Q: What does DFT-HSE06 give for Ba(NH3)(BH4)2 (No. 62)?
A: The calculated minimum vertical gap between the valence and conduction bands is 7.32 eV and the calculated SOC-corrected band gap is 7.27 eV.

Task: estimate the DFT-r2SCAN result for FeSi2 (No. 225).
Answer: dNN(Fe–Si) 2.33 Å

Task: estimate the DFT-HSE06 result for Mn2ScS4 (No. 76).
Answer: calculated band-gap energy 1.29 eV

Task: estimate the DFT-r2SCAN result for Y2Au2Zn3 (No. 12).
Answer: K0 95 GPa

Task: estimate the DFT-r2SCAN result for ramsdellite TiO2 (Pnma).
Answer: b-axis electron effective mass 1.6 mₑ, electron mass parallel to the a-axis 2.8 mₑ and electron m* (∥ c) 6.0 mₑ
Measurements on TiO2 (anatase, I41/amd) find an electron mass of 1 m_e (single crystal) and an electron mass of 1 m_e (approximate).

Task: estimate the DFT-r2SCAN result for Y2ZrAlN (No. 123).
Answer: E_f -0.98 eV per atom

Task: estimate the DFT-r2SCAN result for MgIr2Cu (No. 12).
Answer: 46 component of the elastic stiffness tensor in Voigt notation 31.7 GPa

Q: What does DFT-r2SCAN give for MgPd2ZnGa (P21/m)?
A: The principal EFG component Vzz at the Mg site is 1.80 ×10²¹ V/m², the EFG asymmetry (Mg) is 0.36, the magnitude of e²qQ/h at the Mg site is 8.64 MHz, the highest nuclear quadrupole resonance frequency of magnesium is 2.53 MHz, the principal EFG component Vzz at the Zn site is -1.92 ×10²¹ V/m² and the EFG asymmetry (Zn) is 0.19.

Q: What does r²SCAN+rVV10 give for SbCl2F5 (No. 2)?
A: The K0 is 17 GPa.

Task: estimate the r²SCAN+rVV10 result for La3AsP2 (No. 139).
Answer: K0 76 GPa

Task: estimate the DFT-r2SCAN result for Nd2Zn6Ge3 (P-62m) (remark: metallic, and in good metals electrons carry most of the heat).
Answer: B/G 1.48, longitudinal sound velocity 4.73 km/s, transverse speed of sound 2.82 km/s, vm 3.12 km/s, Debye characteristic temperature 351 K and minimum lattice contribution to the thermal conductivity 0.82 W/m-K

Q: What does DFT-r2SCAN give for Ca2Ag2F7 (C2/m)?
A: The hole effective mass at 20° from the c axis is 6.2 mₑ, the m*h,b is 13 mₑ and the hole effective mass mh* at 15° to the [101] axis is 37 mₑ.

Task: estimate the DFT-r2SCAN result for NaRa4B3N6 (Im-3m).
Answer: r2SCAN band gap without spin-orbit coupling 1.93 eV

Task: estimate the r²SCAN+rVV10 result for Cs6Ag2Br3Cl (No. 12).
Answer: calculated band-gap energy 2.11 eV

Task: estimate the DFT-r2SCAN result for FeAl6Si2 (P-62m).
Answer: maximum ρλ over the transport axes 35.0 ×10⁻¹⁶ Ω m²

Q: What does r²SCAN+U give for Rb3Cu2InF9 (No. 12)?
A: The total magnetic moment per atom is 0.07 μB per atom.